Calculated properties

| Crystal | Case | Theory | Remark | Result |
|---|---|---|---|---|
| underdense amorphous InGaZnO4 of density 5.24 g/cm³ | O atom (bonded to 2 In and 2 Zn; 3.67 Å from the defect) at an O vacancy (charge 0; the missing O was bonded to 2 In and 2 Zn; nearest metals In at 1.7 Å, Zn at 1.9 Å, In at 2.1 Å, Zn at 2.1 Å and Ga at 3.4 Å) | HSE06 on r²SCAN geometries | such values missed their lab check; a learned potential made the glass; the sign means little, as η is near 1 | ¹⁷O C_Q 2.67 MHz |
| monoclinic Ga2O3 | nickel dopant on a gallium site, charge 0, spin 1/2, on the Ga site with 6 O at a mean 2.00 Å, about C1 symmetry, nucleus: O with 2 Ga at 1.85 to 1.96 Å and 1 Ni at 1.91 Å, 1.91 Å from the atom with the most spin | DD-PBE0 on HSE06 geometries | - | ¹⁷O Fermi contact term -15.0 MHz; anisotropic part b of the ¹⁷O hyperfine interaction (A∥ = a_iso + 2b) 1.64 MHz; ¹⁷O NQCC 6.77 MHz; atomic spin population (Voronoi partitioning) -0.017 electrons |